* α-cristobalite SiO2(101) with 4.9 single silanols per nm², reaction O-Cu(dmap)* + HCOOH → O-Cu(O2CH)* + Hdmap (co-reactant's ligand exchange; following O-H* + Cu(dmap)2 → O-Cu(dmap)* + Hdmap; the grafted Cu is bonded to one O and one OH of the surface; dmap = 1-dimethylamino-2-propoxo), 1.63 nm² cell: r2SCAN+rVV10 (remark: not checked against measurements; the reference surface relaxed to a lower form) E_ads before reaction (negative = bound) -0.91 eV, energy change from the separated reactants to the separated products, at the energetically preferred site found 0.86 eV
* Ge(001)-(2×1)-Cl surface, reaction Si2H6(g) + Cl* → SiH3* + SiH3Cl(g) (exchange with a surface group; the two bonds swap partners) at a surface Ge atom, cell cross-section 2.56 nm² parallel to the surface: ωB97M-V//r2SCAN+rVV10 (remark: not checked against measurements) E_ads before reaction (negative = bound) -0.27 eV, reaction energy from separated reactants to separated products -0.88 eV, reaction energy from separated reactants to adsorbed products, before desorption -1.15 eV, desorption energy of the gas-phase product 0.28 eV
* Si0.5Ge0.5(100), with OH on each dimer's Si and H on its Ge, on alternate sides of the row, reaction O-H* + TiCl4 → O-TiCl3* + HCl (first ligand exchange), cell cross-section 1.22 nm² parallel to the surface: rev-vdW-DF2//r2SCAN+rVV10 (remark: not checked against measurements; one random arrangement of the alloy) E_ads before reaction (negative = bound) -0.73 eV, reaction energy from separated reactants to separated products -0.42 eV, energy change from the separated reactants to the separated products, at the energetically preferred site found -0.48 eV, reaction energy from separated reactants to adsorbed products, before desorption -0.59 eV, desorption energy of the gas-phase product 0.16 eV
* β-Si3N4(0001) with Cl and NH coverages of 6.0 and 6.0 nm⁻², etch step (*N)2(*NH)SiCl + HF(g) → (*N)(*NH)SiClF + *NH (HF breaking the Si-N back bond (to *N)), computational cell spanning 1.50 nm² in the surface plane: HSE06-D3(BJ)//r2SCAN+rVV10 with a CCSD(T) cluster correction (remark: not checked against measurements) adsorption energy E_ads before reaction (negative = exothermic) -0.14 eV, energy of the product state with respect to the non-interacting reactants 0.21 eV
* hydroxylated α-Al2O3(0001), with 15.3 bridging OH per nm², reaction O-GaEt2* + H2O → O-GaEt(OH)* + C2H6 (co-reactant's ligand exchange; following O-H* + GaEt3 → O-GaEt2* + C2H6; the grafted Ga is bonded to one O and one OH of the surface), 1.37 nm² cell: r2SCAN+rVV10 (remark: not checked against measurements; includes a rearrangement of the surface) adsorption energy E_ads of the reactant (negative = exothermic) -0.74 eV
* adsorbate-free rutile GeO2(110), etch step CH3F(g) → CH3 (on 1 O) + F (on 1 Ge) (CH3F breaking its C-F bond), computational cell spanning 1.07 nm² in the surface plane: rev-vdW-DF2//r2SCAN+rVV10 (remark: not checked against measurements; sensitive to the slab's thickness) adsorption energy E_ads before reaction (negative = exothermic) -0.66 eV, energy of the product state with respect to the non-interacting reactants -1.73 eV
* bare InP(110) facet, reaction ZnEt2 → ZnEt* + Et* (dissociative adsorption), cell cross-section 1.47 nm² parallel to the surface: ωB97M-V//r2SCAN+rVV10 (remark: not checked against measurements) E_ads before reaction (negative = bound) -1.16 eV, overall reaction energy, from the separated reactants to the product -1.49 eV, energy of the product at the best site found, relative to the separated reactants -1.58 eV
* H-Si(100) surface (2×1, 1 H on each dimer atom), etch step (*Si)2SiI2 + HI(g) → (*Si)SiI3 + *SiH (HI breaking the Si-Si back bond; once the site has reacted with 1 HI), computational cell spanning 1.18 nm² in the surface plane: RPBE//r2SCAN+rVV10 (remark: not checked against measurements) adsorption energy E_ads before reaction (negative = exothermic) 0.03 eV, energy of the product state with respect to the non-interacting reactants -0.14 eV
* bare zinc-blende ZnS(110), etch step SOCl2(g) → Cl (on 1 Zn) + SOCl (on 1 S) (SOCl2 breaking its S-Cl bond), 1.22 nm² cell: ωB97M-V//r2SCAN+rVV10 (remark: not checked against measurements) E_ads before reaction (negative = bound) -0.72 eV, reaction energy ΔEr from the isolated reactants to the product -0.44 eV
* (110) ZnF2 surface, ligand transfer F* + B(CH3)3 → CH3* + BF(CH3)2, which hands CH3 to a top Zn atom (originally bonded to 5 F), simulation cell with a 1.65 nm² cross-section parallel to the surface: r2SCAN+rVV10 (remark: not checked against measurements) E_ads before reaction (negative = bound) -0.87 eV, reaction energy from the separated reactants to the separated products 0.63 eV, reaction energy from the separated reactants to the adsorbed products, before desorption -0.23 eV, desorption energy of the volatile product 0.86 eV
* amorphous ZrF4, ligand transfer F* + Hhfac → hfac* + HF, which hands hfac to a top Zr atom (originally bonded to 6 F), 1.39 nm² cell: rev-vdW-DF2//r2SCAN+rVV10 (remark: not checked against measurements; one site of one small amorphous model) E_ads before reaction (negative = bound) -0.88 eV, reaction energy from the separated reactants to the adsorbed products, before desorption -0.31 eV, reaction energy from the separated reactants to the separated products, in the surface's lowest form found -0.13 eV
* 4H-SiC(000-1) surface with each topmost C atom terminated by one H atom, etch step H2O2(g) → H2O (near the surface, with no covalent bond to it) + O (on the site's neighbour Si and a further C), with the surface's Si-C parted (the first reaction of H2O2 near the C-Si back bond of (*Si)3CH), computational cell spanning 0.98 nm² in the surface plane: HSE06-D3(BJ)//r2SCAN+rVV10 (remark: not checked against measurements; on the hexagonally stacked one of this polytype's two terraces) adsorption energy E_ads before reaction (negative = exothermic) -0.23 eV, energy of the product state with respect to the non-interacting reactants -2.21 eV
* InSb(110) clean surface, reaction Zn(C2H5)2(g) → ZnC2H5* + C2H5* (dissociative adsorption; ZnC2H5 goes to the Sb atom and C2H5 to the In atom) at two bonded surface atoms (bare In and bare Sb), cell cross-section 1.80 nm² parallel to the surface: RPBE//r2SCAN+rVV10 (remark: not checked against measurements) E_ads before reaction (negative = bound) 0.32 eV, overall reaction energy, from the separated reactants to the product 0.05 eV
* GaN(10-10), with one NH2 on each top Ga and one H on each top N, reaction N-GaCl2* + NH3 → N-GaCl(NH2)* + HCl (co-reactant's ligand exchange; following N-H* + GaCl3 → N-GaCl2* + HCl; the grafted Ga is bonded to one N and one NH2 of the surface), 0.99 nm² cell: r2SCAN+rVV10 (remark: not checked against measurements) adsorption energy E_ads of the reactant (negative = exothermic) -0.48 eV, reaction energy from separated reactants to separated products 1.07 eV, E_rxn at the preferred site among those considered (non-interacting reactants to non-interacting products) 0.99 eV, reaction energy from isolated reactants to adsorbed products (before desorption) -0.53 eV, E_des of the gas-phase product 1.60 eV
* clean InAs(001)-β2(2×4), reaction In(CH3)3(g) → In(CH3)2* + CH3* (dissociative adsorption) at the two atoms of one dimer (bare As and bare As), the dimer is a top one, 2.96 nm² cell: HSE06-D3(BJ)//r2SCAN+rVV10 (remark: not checked against measurements) E_ads before reaction (negative = bound) -0.91 eV, overall reaction energy, from the separated reactants to the product -1.84 eV
* (10-10) LaCl3 surface, ligand transfer Cl* + Al(CH3)3 → CH3* + AlCl(CH3)2, which hands CH3 to a top La atom (originally bonded to 8 Cl), simulation cell with a 1.96 nm² cross-section parallel to the surface: r2SCAN+rVV10 (remark: not checked against measurements) E_ads before reaction (negative = bound) -1.00 eV, reaction energy from the separated reactants to the separated products 1.00 eV, reaction energy from the separated reactants to the adsorbed products, before desorption 0.38 eV, desorption energy of the volatile product 0.62 eV
* InN (000-1) surface, 2×2, In adatoms, otherwise adsorbate-free, reaction NH3(g) → NH2* + H* (dissociative adsorption; NH2 goes to the In adatom and H to the N rest atom) at an adatom and the nearest rest atom (bare In and bare N), cell cross-section 1.30 nm² parallel to the surface: r2SCAN+rVV10 (remark: not checked against measurements) E_ads before reaction (negative = bound) -1.18 eV, overall reaction energy, from the separated reactants to the product -2.45 eV
* α-PdCl2(110), ligand transfer Cl* + Zn(C2H5)2 → C2H5* + ZnCl(C2H5), which hands C2H5 to a top Pd atom (originally bonded to 4 Cl), 1.55 nm² cell: rev-vdW-DF2//r2SCAN+rVV10 (remark: not checked against measurements) E_ads before reaction (negative = bound) -0.57 eV, reaction energy from the separated reactants to the separated products -0.24 eV, reaction energy from the separated reactants to the adsorbed products, before desorption -0.97 eV, desorption energy of the volatile product 0.73 eV
* GaAs(110) clean surface, reaction CBr4(g) → CBr3* + Br* (dissociative adsorption; CBr3 goes to the As atom and Br to the Ga atom) at two top atoms that face each other across a trough (bare Ga and bare As), cell cross-section 1.35 nm² parallel to the surface: rev-vdW-DF2//r2SCAN+rVV10 (remark: not checked against measurements) E_ads before reaction (negative = bound) -0.55 eV, overall reaction energy, from the separated reactants to the product -1.47 eV
* strained Ge0.875Sn0.125(001)-(2×1):H, lattice-matched in plane to Ge (−1.9%), with the reaction site excluded from the H coverage, reaction SiH2Cl2(g) → SiH2Cl* + Cl* (dissociative adsorption) at the two atoms of one dimer (bare Ge and bare Ge), cell cross-section 2.56 nm² parallel to the surface: RPBE//r2SCAN+rVV10 (remark: not checked against measurements; one random arrangement of the alloy) E_ads before reaction (negative = bound) 0.25 eV, overall reaction energy, from the separated reactants to the product -0.62 eV
* otherwise H-terminated diamond(001)-(2×1) surface, reaction B(CH3)3(g) → B(CH3)2* + CH3* (dissociative adsorption) at the two atoms of one dimer (bare C and bare C), cell cross-section 1.01 nm² parallel to the surface: RPBE//r2SCAN+rVV10 (remark: not checked against measurements) E_ads before reaction (negative = bound) 0.27 eV, overall reaction energy, from the separated reactants to the product -0.65 eV
* fluorinated bixbyite Y2O3(111), with 9.3 F per nm², etch step *YF2 + HCl(g) → *YF2-Cl + H (on 1 O) (HCl splitting its H-Cl bond), site Y initially bonded to O at 2.20, 2.22, 2.28, 2.33 Å and F at 2.29, 2.38 Å, 1.94 nm² cell: rev-vdW-DF2//r2SCAN+rVV10 (remark: not checked against measurements; the surface has many forms, and lower ones may exist) adsorption energy E_ads before reaction (negative = exothermic) -0.31 eV, energy of the product state with respect to the non-interacting reactants -1.43 eV
* pristine bixbyite In2O3(111), etch step SOCl2(g) → Cl (on 2 In) + SOCl (on 1 In and 1 O), with the surface's In-O parted (SOCl2 breaking its S-Cl bond), computational cell spanning 1.78 nm² in the surface plane: r2SCAN+rVV10 (remark: not checked against measurements) adsorption energy E_ads before reaction (negative = exothermic) -1.06 eV, energy of the product state with respect to the non-interacting reactants -2.95 eV